Simulation summary

Within RPBE on rescaled r²SCAN geometries, one Br atom captured by the Al monovacancy in tetragonal TiAl (P4/mmm, No. 123) (Br adjacent to 8 Ti and 4 Al, including the cost of creating the Al vacancy, relative to gas-phase Br2 and pure aluminum) (remark: not checked against measurements; run without spin, though r2SCAN would give the crystal moments) is found to have a solution energy without ZPE correction of 2.44 eV and a zero-point-corrected dissolution energy (zero-point term from r²SCAN) of 2.45 eV.